Simulation summary

| crystal | case | method | remark | highest force resisting the escape of F from the surface [eV/Å] | vertical rise Δz of F at maximum force [Å] | ejection angle from the surface normal as the F clears the surface [deg] | lateral KE of the ejected F as it comes clear [eV] | kinetic energy in the slab upon escape of the fluorine atom [eV] | max. displacement in the slab as the F gets clear [Å] |
|---|---|---|---|---|---|---|---|---|---|
| F/H-terminated GaN(10-10) surface, with one F atop every topmost Ga and one H atop every topmost N | recoil ejection of F from the surface, single trajectory, topmost F bonded to 1 surface Ga atom and given 6.153 eV of kinetic energy along the outward normal, 0.99 nm² supercell, T = 0 K | r²SCAN molecular dynamics | - | 3.44 | 0.54 | 17 | 0.07 | 0.08 | 0.30 |
| clean Al(111) surface after addition of 21.8 F/nm² | recoil ejection of F from the surface, 9.782 eV primary knock-on atom F in the topmost position, 2 F–Al bonds to the slab, directed along the normal toward vacuum, 0.83 nm² cell, 0 K, one simulation | r²SCAN molecular dynamics | the fragment may still share charge with the slab where its flight was stopped | 4.25 | 0.80 | 9 | 0.05 | 1.05 | 0.72 |